an unsupported 6-cation-layer slab model of the rutile (P42/mnm) SnO2 (100) surface (2×1 (30 Å²), 2×[O ⟶ 2 F] on each face) was studied in r2SCAN+rVV10 (remark: not checked against measurements), where its spacing between cation layers 1 and 2 (counted from the surface, mean of both faces) equals 2.338 Å, its spacing between cation layers 2 and 3 (counted from the surface, mean of both faces) equals 2.370 Å and its spacing between cation layers 3 and 4 (counted from the surface, mean of both faces) equals 2.371 Å.
a substrate-free Hf0.5Zr0.5O2 film 8 cation layers thick, cut parallel to the (011) plane of the monoclinic P21/c crystal (alternating planes of hafnium and zirconium, oxygen atoms added as peroxide, 1 on each face per 38 Å² cell) was studied in r2SCAN+rVV10 (remark: not checked against measurements), where its spacing between cation layers 1 and 2 (counted from the face with the higher vacuum level) equals 1.339 Å, its spacing between cation layers 2 and 3 (counted from the face with the higher vacuum level) equals 2.227 Å, its spacing between cation layers 3 and 4 (counted from the face with the higher vacuum level) equals 1.514 Å, its spacing between cation layers 4 and 5 (counted from the face with the higher vacuum level) equals 2.157 Å, its spacing between cation layers 5 and 6 (counted from the face with the higher vacuum level) equals 1.518 Å and its spacing between cation layers 6 and 7 (counted from the face with the higher vacuum level) equals 2.202 Å.